compound & symmetry & case & method & remark & result \\
\hline
tetragonal Sc$_2$PBr & P4/mmm, tetragonal & under an applied pressure of 8 GPa & DFT-PBE & - & wavenumber of the lowest-lying optical phonon at the Brillouin zone centre (negative if imaginary) 92.92 cm⁻¹ \\
cubic YTiO$_3$ & Pm-3m, cubic & - & MACE-MPA-0 (machine-learned potential) & - & G$_{Hill}$ 81.77 GPa; VRH-averaged elastic modulus E 217.6 GPa; C$_{11}$ 375.8 GPa; C$_{12}$ 133.5 GPa; C$_{44}$ 62.56 GPa; Voigt-Reuss-Hill Poisson ratio ν$_{VRH}$ 0.331 \\
hexagonal MoSeTe & P-6m2, hexagonal & +1.5% isotropic strain within the (0001) plane & rev-vdW-DF2 & doubtful: the gap is so narrow that the bands may be inverted & electron effective mass m* 0.70 m_0 \\
trigonal Cu$_2$InAlSe$_4$ & P-3m1, trigonal & [11-20] axis strained uniaxially by +0.75% & DFT-PBE & - & volume per atom 25.1 Å³/atom \\
monoclinic SrAl$_6$ZrO$_{12}$ & C2, monoclinic & -2% isotropic strain within the (100) plane & SevenNet-l3i5+D3(BJ) (machine-learned potential) & - & strain energy 6.242 meV per atom; direction-averaged in-plane stress σ$_{ip}$ (positive for tension) -4.224 GPa \\
2H delafossite copper aluminum oxide & - & - & optB86b-vdW+U & - & calculated E$_g$^dir 3.216 eV \\
orthorhombic InGaPSb & Pmm2, orthorhombic & ε$_{biax}$ = +2% in the (001) plane, all other strains zero & DFT (r2SCAN) & - & strain energy 8.454 meV per atom; direction-averaged in-plane stress σ$_{ip}$ (positive for tension) 2.421 GPa \\
orthorhombic W$_3$MoS$_8$ & Imm2, orthorhombic & [100] axis strained uniaxially by -3% & optB88-vdW & - & volume per atom 18.0 Å³/atom \\